ordered In<sub>0.5</sub>Ga<sub>0.5</sub>Se in Pm by r2SCAN+rVV10 (remark: the crystal is unstable) => ΔE for loss of solid elemental Se 1.25 eV per Se atom